GLLB-SC predicts that MgCd₃STe₃ in P3m1, No. 156 has a hole mass (harmonic mean over directions) of 0.311 m_e.
DFT-LDA predicts that YAlO₃ (yttrium orthoaluminate) in P2₁/m, No. 11 (remark: doubtful) has a hole mass (harmonic mean over directions) of 1.894 m_e.
DFT-LDA gives ScAlN2 in R3m (remark: doubtful) a hole mass (harmonic mean over directions) of 2.581 m_e.
GGA-PBEsol predicts that NaLi₃Te₂ in P4̄m2, No. 115 has a hole mass (harmonic mean over directions) of 0.527 m_e, a shear modulus (Hill average) of 13.74 GPa, a Young's modulus (Hill average) of 34.86 GPa, an elastic constant C11 of 45.44 GPa and an elastic constant C12 of 13.62 GPa.
vdW-DF-cx predicts that Sr₂TlInBr₆ in R3, No. 146 has a hole mass (harmonic mean over directions) of 6.088 m_e.
r2SCAN meta-GGA gives IrSiSe in P2₁/c, No. 14 (remark: doubtful: two programs disagree under PBEsol) a hole mass (harmonic mean over directions) of 0.344 m_e.
DFT-LDA gives Sn₄TiS₄Se₆ in P3m1, No. 156 (remark: doubtful: the gap is so narrow that the bands may be inverted) a hole mass (harmonic mean over directions) of 0.165 m_e.
r2SCAN+D3(BJ) predicts that Cs₂Na₂HgP₂ in R3̄m, No. 166 (remark: doubtful) has a hole mass (harmonic mean over directions) of 1.722 m_e.
WC predicts that LiTaRuPb in F-43m has a hole mass (harmonic mean over directions) of 0.619 m_e.
BEEF-vdW predicts that Al₄TiGeO₁₀ in Amm2, No. 38 has a hole mass (harmonic mean over directions) of 1.438 m_e.
TASK predicts that Ac4N2O3 in C2/m (remark: doubtful) has a hole mass (harmonic mean over directions) of 2.509 m_e.
mBEEF gives KHf₂N₃ in P3̄m1, No. 164 a hole mass (harmonic mean over directions) of 0.465 m_e.
DFT-LDA predicts that BaMgSe₂ in R3m, No. 160 has a hole mass (harmonic mean over directions) of 0.301 m_e.
TASK predicts that RbNaLi₂Te₂ in P4mm, No. 99 (remark: doubtful) has a hole mass (harmonic mean over directions) of 0.944 m_e.
r2SCAN+rVV10 gives AgPbBr₃ in Pm, No. 6 (remark: doubtful) a hole mass (harmonic mean over directions) of 1.125 m_e.
BEEF-vdW gives RbLiI2 in Cmcm (remark: doubtful) a hole mass (harmonic mean over directions) of 1.095 m_e.
r2SCAN meta-GGA gives Ca₄Nb₂Se₉ in P6₃/m, No. 176 (remark: doubtful) a hole mass (harmonic mean over directions) of 0.720 m_e.
AM05 gives CaZrPbO₅ in P1̄, No. 2 a hole mass (harmonic mean over directions) of 2.242 m_e.
r2SCAN meta-GGA gives BaZrSiO₅ in C2/c, No. 15 (remark: doubtful) a hole mass (harmonic mean over directions) of 2.113 m_e.
AM05 predicts that CdHg₂Zn₂S₅ in R3m, No. 160 has a hole mass (harmonic mean over directions) of 0.209 m_e.
rVV10 gives CoPb₂I₆ in C2/m, No. 12 a hole mass (harmonic mean over directions) of 1.023 m_e, a shear modulus (Hill average) of 4.74 GPa, a Young's modulus (Hill average) of 12.79 GPa, a largest spin moment on one atom of 2.411 μB and a Poisson's ratio (Hill average) of 0.350.
GGA-PBEsol gives Ca₂AuN in R3̄m, No. 166 (remark: doubtful: two programs disagree under PBEsol) a hole mass (harmonic mean over directions) of 2.071 m_e.
r2SCAN meta-GGA predicts that Rb₂SrCdCl₆ in Fm3̄m, No. 225 (remark: doubtful: two programs disagree under PBEsol) has a hole mass (harmonic mean over directions) of 1.891 m_e.
GGA-PBEsol gives Sr2Y3ScO8 in Pmn21 a hole mass (harmonic mean over directions) of 2.686 m_e, a shear modulus (Hill average) of 69.11 GPa, a Young's modulus (Hill average) of 174.7 GPa, a highest zone-centre vibration of the computed cell of 600.3 cm⁻¹, an energy of mixing from SrY2O4 and SrSc2O4 in the Pnma structure of 8.039 meV/atom and a Poisson's ratio (Hill average) of 0.264.
r2SCAN meta-GGA predicts that Lu₂S₂Te in Immm, No. 71 has a hole mass (harmonic mean over directions) of 0.332 m_e.
r2SCAN meta-GGA predicts that Ag₂Zn₂In₂Se₅S in P1, No. 1 (remark: doubtful) has a hole mass (harmonic mean over directions) of 0.868 m_e.
r2SCAN meta-GGA gives CdAlGeN3 in P21 a hole mass (harmonic mean over directions) of 1.103 m_e and a highest zone-centre vibration of the computed cell of 818.7 cm⁻¹.
N12 predicts that La8Se11S in Pm (remark: doubtful) has a hole mass (harmonic mean over directions) of 0.540 m_e.
r2SCAN+D3(BJ) gives YBiS2Se in P2/m (remark: doubtful) a hole mass (harmonic mean over directions) of 1.139 m_e.
GGA-PBEsol predicts that Sr₂Ca₄TeSe₅ in C2/m, No. 12 (remark: doubtful: it relaxed to a cell whose proportions differ from the given one's by over 8%) has a hole mass (harmonic mean over directions) of 0.408 m_e, a shear modulus (Hill average) of 30.72 GPa, a Young's modulus (Hill average) of 75.79 GPa, a highest zone-centre vibration of the computed cell of 246.4 cm⁻¹, an energy of mixing from SrCa2Te3 and SrCa2Se3 in the P-3m1 structure of 10.27 meV/atom and a Poisson's ratio (Hill average) of 0.233.
DFT-LDA gives CsYSe₂ in P3̄m1, No. 164 a hole mass (harmonic mean over directions) of 0.407 m_e.
HSE06 hybrid DFT gives Ba2ZrPdO6 in Fm-3m (remark: doubtful) a hole mass (harmonic mean over directions) of 2.926 m_e.